Simulation summary

Formula & Symmetry & Case & Functional & Result \\
\hline
corundum-type dititanium trioxide & - & Au substitutional on Ti (AuTi), 25% Au & DFT (r2SCAN) & unit-cell parameter a 5.195 angstrom; length of lattice vector c 14.16 angstrom; doped-site bond distance d_avg, averaged over the 6 nearest neighbours 2.480 angstrom; atomic volume change ΔΩ/Ω0 6.990 % \\
VNi3 (100) surface & Pmmn, No. 59 & 6.1 Å film & MEAM (force field) & surface formation energy 1.99 J/m2 \\